one CO molecule on a suspended 1H-MoS2 monolayer with a nanopore of one ring, three Mo and three S columns missing, chemisorbed / r²SCAN+rVV10 (remark: one such state, which may not be the lowest) / distance between the center of mass and the sheet midplane: 0.05 angstrom / in-plane distance from the molecule's centre of mass to the defect centre: 0.97 angstrom / acute angle between the line from the molecule's O to its C and the sheet's normal: 89 degrees / net Bader charge on the molecule: -0.32 e / minimum molecule–sheet distance d(C_mol–Mo_sheet): 2.06 angstrom / intramolecular O-C bond length: 1.157 angstrom